Task: estimate the r²SCAN-D4 geometry with tabulated atomic radii result for ATS-type GaPO4 with Ge and a proton.
Answer: diameter of the largest sphere that can pass through the pores 5.9 Å